Task: estimate the r²SCAN result for trigonal Al3As2Sb in P3m1 (-0.5% biaxial strain in the (0001) plane).
Answer: lowest Γ-point phonon frequency excluding acoustic modes (imaginary reported as negative) 39.46 cm-1

Task: estimate the GGA-PBEsol result for 1T-PdTe2 (at 6 GPa).
Answer: lowest Γ-point phonon frequency excluding acoustic modes (imaginary reported as negative) 91.65 cm-1

Task: estimate the GGA-PBEsol result for cubic ordered Sn0.25Si0.75C in P-43m (+1% biaxial strain in the (111) plane).
Answer: lowest Γ-point phonon frequency excluding acoustic modes (imaginary reported as negative) 216.7 cm-1, ε_∞ (isotropic average) 8.077 and zero-frequency electronic refractive index (directional average) 2.842

Q: What does SevenNet-0 (machine-learned potential) give for ScPb2BiO6 in Fm-3m?
A: The lowest Γ-point phonon frequency excluding acoustic modes (imaginary reported as negative) is -190.8 cm-1.